r²SCAN+rVV10 with HSE06 band edges gives Fm-3m Ir2P(110) on F-43m BN(110) (remark: this method failed a lab check: a barrier's change between two metals on one substrate) an n-type Schottky barrier height of 3.25 eV and a p-type Schottky barrier height of 2.54 eV.
r²SCAN with HSE06 band edges gives NbN on Ga2AsP(110) (remark: this method failed a lab check: a barrier's change between two contacts on one III–V crystal; this method failed a lab check: a barrier's change between two nitrides or other such compounds on Si or Ge) an n-type Schottky barrier height of 1.09 eV and a p-type Schottky barrier height of 0.71 eV.
r²SCAN with HSE06 band edges predicts that the Ni4B3/aluminum nitride (0001) interface (remark: this method failed its lab check) has an n-type Schottky barrier height of 3.01 eV and a p-type Schottky barrier height of 2.59 eV.
r²SCAN+rVV10 with HSE06 band edges predicts that the cubic neodymium monotelluride (100)/silica(001) (P41212) interface (remark: this method failed a lab check: a barrier's change between two metals on one substrate; 4f levels left out) has an n-type Schottky barrier height of 1.61 eV and a p-type Schottky barrier height of 5.95 eV.
r²SCAN with HSE06 band edges gives the scandium monosilicide/silicon(111) interface, with Pt segregation (remark: this method failed its lab check) an n-type Schottky barrier height of 0.55 eV and a p-type Schottky barrier height of 0.57 eV.
r²SCAN with hybrid band edges gives amorphous Sc0.6Ge0.4O1.24N0.31 on 4H-SiC (remark: a learned potential made the glass; this method failed a lab check: barrier for electrons) a band offset CBM(insulator) − CBM(semiconductor) of 0.16 eV.
r²SCAN with HSE06 band edges gives the PtIn2/6H-SiC(0001) interface (remark: this method failed its lab check) an n-type Schottky barrier height of 1.25 eV and a p-type Schottky barrier height of 1.66 eV.
r²SCAN+rVV10 with HSE06 band edges predicts that the cubic LaCd(110)/orthorhombic Ca3GeO(121) interface (remark: this method failed a lab check: a barrier's change between two metals on one substrate) has an n-type Schottky barrier height of 0.56 eV and a p-type Schottky barrier height of 0.05 eV.
r²SCAN with HSE06 band edges gives the Gd3Si5/InAlP2(001) interface (remark: this method failed a lab check: a barrier's change between two contacts on one III–V crystal; this method failed a lab check: a barrier's change between two nitrides or other such compounds on Si or Ge; 4f levels left out) an n-type Schottky barrier height of 1.04 eV and a p-type Schottky barrier height of 1.19 eV.
r²SCAN+rVV10 with HSE06 band edges predicts that the tetragonal zirconium dihydride (101)/rhombohedral Ga7Te10(01-12) interface (remark: this method failed a lab check: a barrier's change between two metals on one substrate) has an n-type Schottky barrier height of 1.01 eV and a p-type Schottky barrier height of 0.48 eV.
r²SCAN with HSE06 band edges predicts that Fe on β-Ga2O3(010) (remark: this method failed its lab check) has an n-type Schottky barrier height of 0.58 eV and a p-type Schottky barrier height of 3.60 eV.
r²SCAN+rVV10 with HSE06 band edges gives monolayer h-BN on Pb(110) an n-type Schottky barrier height of 2.412 eV and a p-type Schottky barrier height of 3.209 eV.
DFT-r2SCAN predicts that Pt in place of Co at the interface of CoSi2(001) on Si(001), with half a plane of Co (1.69×10¹⁴ per cm²) (remark: an idealized interface; this method failed its lab check) has a barrier height for electrons (ΦB,n) of 0.48 eV and a hole Schottky barrier height of 0.30 eV.
r²SCAN with HSE06 band edges gives ScCu on AlN(10-10) (remark: this method failed its lab check) an n-type Schottky barrier height of 1.76 eV and a p-type Schottky barrier height of 3.84 eV.
r²SCAN with HSE06 band edges predicts that FeB4 on Ga2AsP(001) (remark: this method failed its lab check) has an n-type Schottky barrier height of 1.06 eV and a p-type Schottky barrier height of 0.75 eV.
r²SCAN+rVV10 with HSE06 band edges gives the interface between zinc(0001) and Hf-ended strontium hafnate (101) (orthorhombic perovskite structure) an n-type Schottky barrier height of 2.53 eV.
r²SCAN+rVV10 with HSE06 band edges predicts that the tetragonal titanium trialuminide (112)/orthorhombic platinum dioxide (010) interface (remark: this method failed a lab check: a barrier's change between two metals on one substrate) has an n-type Schottky barrier height of 0.89 eV and a p-type Schottky barrier height of 1.22 eV.
r²SCAN with hybrid band edges gives amorphous Ga0.7Al0.3O0.91N0.39 on 4H-SiC (remark: a learned potential made the glass; this method failed a lab check: barrier for electrons) a band offset CBM(insulator) − CBM(semiconductor) of -0.737 eV.
r²SCAN with HSE06 band edges predicts that the nickel diarsenide/gallium nitride (10-10) interface (remark: this method failed its lab check) has an n-type Schottky barrier height of 1.19 eV and a p-type Schottky barrier height of 1.96 eV.
r²SCAN+rVV10 with HSE06 band edges gives the cubic tantalum(110)/monoclinic lanthanum vanadate (010) interface (remark: this method failed a lab check: a barrier's change between two metals on one substrate) an n-type Schottky barrier height of 0.64 eV and a p-type Schottky barrier height of 4.48 eV.
DFT-r2SCAN predicts that O in place of P at the interface of TiN(001) on InP(001) (1.43×10¹⁴ per cm²) (remark: a nearly equal site gives another shift; the Fermi level reaches a band edge; a lone dopant may differ; an idealized interface; this method failed its lab check on Si and Ge) has a barrier height for electrons (ΦB,n) of -0.02 eV and a hole Schottky barrier height of 1.05 eV.
r²SCAN with HSE06 band edges gives the PtGa2/SiGe(110) interface (remark: this method failed its lab check) an n-type Schottky barrier height of 0.82 eV and a p-type Schottky barrier height of 0.21 eV.
r²SCAN with HSE06 band edges predicts that RuB2 on CdS(0001) (remark: this method failed its lab check) has an n-type Schottky barrier height of -0.18 eV and a p-type Schottky barrier height of 2.35 eV.
r²SCAN with HSE06 band edges gives Sc3RuC4 on SiGe(001) (remark: this method failed its lab check) an n-type Schottky barrier height of 0.40 eV and a p-type Schottky barrier height of 0.63 eV.
r²SCAN with HSE06 band edges predicts that the Zr5Te4/β-Ga2O3(001) interface (remark: this method failed its lab check) has an n-type Schottky barrier height of -0.11 eV and a p-type Schottky barrier height of 4.30 eV.
r²SCAN with HSE06 band edges gives the cadmium/germanium(100) interface an n-type Schottky barrier height of 0.71 eV and a p-type Schottky barrier height of -0.06 eV.
r²SCAN with HSE06 band edges gives the Zr2Pd/silicon(100) interface (remark: this method failed its lab check) an n-type Schottky barrier height of 0.29 eV and a p-type Schottky barrier height of 0.83 eV.
r²SCAN with HSE06 band edges predicts that the AuIn2/6H-SiC(000-1) interface (remark: this method failed its lab check) has an n-type Schottky barrier height of 2.03 eV and a p-type Schottky barrier height of 0.87 eV.
r²SCAN with hybrid band edges gives an a-LaO1.09N0.27 gate dielectric on silicon (remark: a learned potential made the glass; this method failed its lab check) a band offset CBM(insulator) − CBM(semiconductor) of 1.034 eV and a band offset VBM(semiconductor) − VBM(insulator) of 1.057 eV.
r²SCAN+rVV10 with HSE06 band edges predicts that the trigonal titanium diselenide (0001)/monoclinic zinc metasilicate (010) interface (remark: this method failed a lab check: a barrier's change between two metals on one substrate) has an n-type Schottky barrier height of 2.89 eV and a p-type Schottky barrier height of 2.66 eV.
r²SCAN with HSE06 band edges gives the Pd2B/F-terminated diamond(110) interface (remark: this method failed its lab check) an n-type Schottky barrier height of 0.61 eV and a p-type Schottky barrier height of 4.68 eV.
r²SCAN with HSE06 band edges predicts that the Zr2Rh/diamond(110) interface (remark: this method failed its lab check) has an n-type Schottky barrier height of 4.29 eV and a p-type Schottky barrier height of 1.01 eV.